[MACE-MPA-0 (machine-learned potential)] Rb2K2AuICl2 in No. 10: bulk modulus B = 14 GPa
[DFT-PBEsol] Ba2GaO3Cl in No. 129: bulk modulus B = 69 GPa
[PET-MAD-S 1.6 (machine-learned potential)] Ge3SnS2Se2 in No. 65: bulk modulus B = 56 GPa
[PET-OMAD-S (machine-learned potential)] NbAl3 in No. 123: bulk modulus B = 105 GPa
[rigid-ion Morse (force field)] Mg3Zn2O5 in No. 166: bulk modulus B = 177 GPa
[HSE06+D3(BJ)] Sn4S6TeSe in No. 1: bulk modulus B = 38 GPa
[DFT-PBEsol] fluorite CdF2 in No. 225: bulk modulus B = 110 GPa [lab value: bulk modulus 106 GPa]
[SevenNet-l3i5 (machine-learned potential)] Sr2Pt2Si3Ge3 in No. 5: bulk modulus B = 86 GPa